Relaxed structures from a DFT study of SiH3CH3 adsorbed on Ni/Si-terminated NiSi(111) precovered with 1.3 iPr-amd per nm²

They can include metastable forms and reference structures, such as a clean host or a free molecule. Learned potentials proposed many of the starting structures, and made any amorphous part.

A slab (C17H40N4Ni56Si65), relaxed in rev-vdW-DF2 with the first 68 atoms held:
182
Lattice="12.7812 0 0 -2.3901 12.0786 0 0 0 30" pbc="T T F"
Si 12.391 1.375 6
Si 5.402 4.395 6
Si 11.195 7.415 6
Si 4.207 10.434 6
Ni 7.761 0.351 6.214
Ni 0.773 3.371 6.214
Ni 6.566 6.391 6.214
Ni -0.422 9.41 6.214
Si 2.795 2.331 6.349
Si 8.588 5.351 6.349
Si 1.6 8.37 6.349
Si 7.393 11.39 6.349
Si 8.068 2.721 6.425
Si 1.08 5.741 6.425
Si 6.873 8.76 6.425
Si -0.115 11.78 6.425
Ni 10.09 1.681 6.56
Ni 3.102 4.701 6.56
Ni 8.895 7.721 6.56
Ni 1.907 10.74 6.56
Si 5.46 0.657 6.774
Si 11.253 3.677 6.774
Si 4.265 6.697 6.774
Si 10.058 9.716 6.774
Ni 4.741 2.824 7.511
Ni 10.534 5.844 7.511
Ni 3.546 8.863 7.511
Ni 9.339 11.883 7.511
Ni 1.213 1.257 7.78
Ni 7.007 4.277 7.78
Ni 0.018 7.296 7.78
Ni 5.811 10.316 7.78
Si 7.483 0.404 8.517
Si 0.494 3.424 8.517
Si 6.288 6.443 8.517
Si -0.701 9.463 8.517
Ni 8.646 2.4 8.731
Ni 1.658 5.42 8.731
Ni 7.451 8.439 8.731
Ni 0.463 11.459 8.731
Si 10.668 1.36 8.866
Si 3.16 1.75 8.942
Si 3.68 4.379 8.866
Si 8.953 4.77 8.942
Si 9.473 7.399 8.866
Si 1.965 7.789 8.942
Si 2.485 10.419 8.866
Si 7.758 10.809 8.942
Ni 5.182 0.71 9.077
Ni 10.975 3.73 9.077
Ni 3.987 6.749 9.077
Ni 9.78 9.769 9.077
Si 6.345 2.706 9.291
Si -0.643 5.725 9.291
Si 5.15 8.745 9.291
Si -1.838 11.765 9.291
Ni -0.167 1.853 10.028
Ni 5.627 4.873 10.028
Ni -1.362 7.892 10.028
Ni 4.432 10.912 10.028
Ni 9.087 0.286 10.296
Ni 2.099 3.305 10.296
Ni 7.892 6.325 10.296
Ni 0.903 9.345 10.296
Si 8.368 2.453 11.033
Si 1.38 5.472 11.033
Si 7.173 8.492 11.033
Si 0.185 11.512 11.033
Ni 3.735 1.419 11.212
Ni 9.518 4.438 11.214
Ni 8.321 10.496 11.236
Ni 2.506 7.482 11.262
Si 5.778 0.392 11.4
Si 11.545 3.386 11.404
Si 4.527 6.393 11.418
Si 10.356 9.44 11.411
Si 2.831 9.86 11.439
Si 11.023 0.788 11.471
Si 4.018 3.793 11.508
Ni -0.963 5.751 11.529
Si 9.809 6.825 11.473
Ni 4.827 8.764 11.529
Ni 6.053 2.753 11.575
Ni -2.126 11.807 11.591
Si 1.442 1.732 11.795
Si 7.231 4.747 11.795
Si 0.209 7.763 11.878
Si 6.019 10.772 11.857
Ni 0.712 3.923 12.533
Ni 6.493 6.923 12.519
Ni 7.707 0.919 12.606
Ni -0.499 9.98 12.624
Ni 9.949 2.379 12.844
Ni 8.728 8.389 12.85
Ni 1.775 11.432 12.831
Ni 2.939 5.378 12.877
Si 3.427 1.425 13.581
Si 9.213 4.442 13.595
Si 2.243 7.468 13.646
Si 8.091 10.508 13.596
Ni 11.518 0.52 13.71
Ni 4.516 3.519 13.737
Ni 10.313 6.533 13.691
Ni 3.336 9.548 13.659
Si -0.499 5.441 13.823
Si 5.244 8.399 13.816
Si 6.449 2.394 13.939
Ni 1.067 1.659 13.994
Si 11.911 2.889 13.995
Ni 6.852 4.673 13.991
Si 4.906 5.884 14.036
Si 10.669 8.904 13.984
Si -1.73 11.464 13.973
Si 3.744 11.9 13.95
Ni 5.769 10.744 14.144
Ni -0.067 7.78 14.181
Si 9.308 0.675 14.268
Si 2.294 3.574 14.294
Si 8.084 6.59 14.279
Si 1.142 9.744 14.279
H 9.317 2.876 15.739
H 1.213 12.013 15.672
H 6.385 8.695 15.852
N 9.046 0.886 16.057
H -1.069 6.183 16.131
N 0.91 10.04 16.055
N 6.198 10.709 16.124
N -0.04 7.938 16.191
H 1.275 5.613 16.536
C 9.211 2.245 16.64
C 1.165 11.407 16.593
C 6.338 9.363 16.735
H 3.333 11.173 16.663
H 7.056 2.549 16.773
C 0.438 8.998 16.806
C 6.495 11.815 16.776
H 11.358 1.985 16.937
C -0.538 6.744 16.918
H 4.203 8.999 16.865
H 8.502 9.531 16.89
H -0.964 11.72 16.953
C 2.525 11.599 17.275
H 5.106 0.6 17.38
H 2.464 1.011 17.382
C 10.499 2.451 17.445
C 7.962 2.772 17.356
H 8.035 3.868 17.438
C 0.6 5.83 17.379
C 0.003 11.991 17.404
H 10.702 3.532 17.518
H 7.822 8.003 17.491
C 5.095 8.909 17.504
C 7.664 9.093 17.457
H 10.471 7.789 17.633
H 0.188 4.872 17.736
H 5.208 7.848 17.779
C 11.162 7.003 17.977
H 10.574 6.08 18.101
H 1.201 6.263 18.193
C 0.518 9.095 18.311
H 2.581 11.154 18.28
C 6.697 11.849 18.269
H 7.836 2.37 18.372
H 4.921 9.485 18.425
H 10.437 2.06 18.47
H 7.701 9.465 18.49
H 0.011 11.675 18.456
H 7.769 11.824 18.512
H 1.297 9.794 18.618
H 8.673 0.689 18.693
H 0.747 8.118 18.745
H -0.438 9.436 18.732
H 6.208 11.001 18.752
H -1.231 7.277 18.966
H -0.291 2.998 20.054
H -0.505 5.277 20.845
Si -0.237 3.869 21.266
H 2.243 4.048 21.416
C 1.44 3.736 22.1
H 11.453 3.444 22.193
H 1.641 2.701 22.409
H 1.487 4.372 22.995
